Simulation summary

We ran DFT-PBEsol on Al1 Fe2 Re1 (space group F4̄3m, cubic) (at the lattice parameters of MnFe₂Al) and found that its net magnetization is 0.65 μB/atom.
We ran SOGGA on VAg5 (space group P2/m) and found that its net magnetization is 0.00 μB/atom.
When Mn4 Ru1 Zr5 (space group P4/mmm, tetragonal) (at the lattice parameters of Nb₅Mn₄Ru) is calculated with DFT-PBEsol (remark: doubtful), the net magnetization is 0.14 μB/atom.
When Ga3 Np1 (space group P4/mmm, tetragonal) (+2.25% strain along [110], no Poisson relaxation) is calculated with DFT-PBEsol (remark: not the ground state), the net magnetization is 0.00 μB/atom.
When Sr2Mn4Si3Ge (space group Amm2) is calculated with HSEsol, the net magnetization is 1.39 μB/atom.
When Mn4 O9 P2 (space group Pnma, orthorhombic) is calculated with r2SCAN+rVV10, the net magnetization is 1.33 μB/atom.
When Ga1 Ni2 Ru1 (space group P4/mmm, tetragonal) is calculated with DFT (LDA) (remark: doubtful), the net magnetization is 0.00 μB/atom.
When Cu1 Ni1 Rh4 (space group P3m1, trigonal) (uniaxial strain ∥ [0001]: -2.4%) is calculated with vdW-DF-cx, the net magnetization is 0.23 μB/atom.